{"compound": "intermetallic La2ZrPt4Ga3", "space_group": "#115", "method": "DFT (r2SCAN)", "remark": "elastically unstable", "density [g/cm³]": 11.1}
{"compound": "barium gold oxide (Ba3Au3O)", "space_group": "#12", "method": "DFT (r2SCAN)", "density [g/cm³]": 7.94}
{"compound": "intermetallic FeIr2Al4", "space_group": "#166", "method": "DFT (r2SCAN)", "density [g/cm³]": 8.89}
{"compound": "AlV2Se4", "space_group": "Fd-3m", "method": "DFT (r2SCAN)", "density [g/cm³]": 4.95}
{"compound": "sodium strontium cobalt oxide (NaSr3CoO6)", "space_group": "#167", "method": "r²SCAN+U", "density [g/cm³]": 4.97}
{"compound": "intermetallic Y3NbCo8", "space_group": "#160", "method": "DFT (r2SCAN)", "density [g/cm³]": 7.83}
{"compound": "Ba3Bi2TeO9", "space_group": "#165", "method": "DFT (r2SCAN)", "density [g/cm³]": 7.39}
{"compound": "(H3O)In(HPO3)2", "space_group": "P63mc", "method": "r²SCAN+rVV10", "density [g/cm³]": 3.02}
{"compound": "MoS2Cl3", "space_group": "#14", "method": "r²SCAN+U+rVV10", "density [g/cm³]": 3.32}
{"compound": "intermetallic Sc2Ag4Zn5", "space_group": "#69", "method": "DFT (r2SCAN)", "density [g/cm³]": 7.10}
{"compound": "strontium zirconium iridium oxide (Sr2ZrIrO6)", "space_group": "#87", "method": "DFT (r2SCAN)", "density [g/cm³]": 7.06}
{"compound": "La2PdCu3As4", "space_group": "P-4m2", "method": "DFT (r2SCAN)", "density [g/cm³]": 7.77}
{"compound": "NaBe2AsH2", "space_group": "P21/m", "method": "DFT (r2SCAN)", "density [g/cm³]": 2.38}
{"compound": "LaGa2AlS6", "space_group": "C2/c", "method": "DFT (r2SCAN)", "density [g/cm³]": 3.51}
{"compound": "cesium titanium chloride (Cs3Ti2Cl9)", "space_group": "#194", "method": "r²SCAN+U+rVV10", "density [g/cm³]": 3.35}
{"compound": "manganese silicide (Mn3Si5)", "space_group": "#118", "method": "DFT (r2SCAN)", "density [g/cm³]": 5.34}
{"compound": "ytterbium arsenide (Yb4As3)", "space_group": "#220", "method": "r²SCAN+rVV10", "density [g/cm³]": 9.26, "expt.": "density 8.977 g/cm³ (anti-Th3P4 type, powder, X-ray density, Guinier X-ray diffraction)"}
{"compound": "yttrium gold silicide (YAu3Si2)", "space_group": "#12", "method": "DFT (r2SCAN)", "remark": "elastically unstable", "density [g/cm³]": 10.8}
{"compound": "intermetallic Fe3Ga2", "space_group": "#166", "method": "DFT (r2SCAN)", "density [g/cm³]": 7.44}
{"compound": "lanthanum gallium titanium oxide (La8Ga2Ti2O19)", "space_group": "#6", "method": "DFT (r2SCAN)", "density [g/cm³]": 5.54}
{"compound": "bismuth ruthenium oxide (Bi12RuO20)", "space_group": "#197", "method": "DFT (r2SCAN)", "density [g/cm³]": 9.08}
{"compound": "AlSn4Sb5", "space_group": "R3m", "method": "r²SCAN+rVV10", "density [g/cm³]": 4.89}
{"compound": "BaSb2F8", "space_group": "#12", "method": "r²SCAN+rVV10", "density [g/cm³]": 5.22}
{"compound": "Ti4C3Bi", "space_group": "#166", "method": "DFT (r2SCAN)", "remark": "elastically unstable", "density [g/cm³]": 6.91}